{"formula": "amorphous SiO2 with 4.1 OH per nm²", "case": "reaction O-H* + SiMe2(NMe2)2 → O-SiMe2(NMe2)* + HNMe2 (SiMe2(NMe2)2 = bis(dimethylamino)dimethylsilane), 1.45 nm² cell, gas at 10 Pa", "xc": "transition-state theory on optB88-vdW//r²SCAN+rVV10", "remark": "r2SCAN+rVV10 missed its lab check on sticking probabilities; one patch of a glass that a learned potential made; the slab has a lower form", "log10 of the net rate per site in s⁻¹ at 150 °C, ignoring competing reactions": 4.1, "log10 of the net rate per site in s⁻¹ at 250 °C, ignoring competing reactions": 3.1, "log10 of the net rate per site in s⁻¹ at 350 °C, ignoring competing reactions": 1.9, "log10 of the net rate per site in s⁻¹ at 450 °C, ignoring competing reactions": 1.0}